Simulation summary

Crystal	Case	Method	Remark	ΔE_f (charge 0) [eV]
oxygen vacancy in amorphous indium–gallium–zinc oxide (In:Ga:Zn atomic ratio 4:2:3)	4 sites averaged, 3 In and 1 Zn around the O site, E_F at the conduction band minimum, chemical potential referenced to ½O2	DFT-HSE06	a learned potential made the glass; not checked against measurements; some of its traps are shallow in r2SCAN, and may ionise in a larger cell	3.31
N on O's site in amorphous Ga2O3	at an O site originally bonded to Ga at 1.85 Å, Ga at 1.85 Å, Ga at 1.96 Å, Fermi level at the conduction band minimum, against ½N2 and ½O2	DFT-r2SCAN	a learned potential made the glass; not checked against measurements, and a related check on crystals missed; a single hole may be bound too weakly; one site in one model	4.97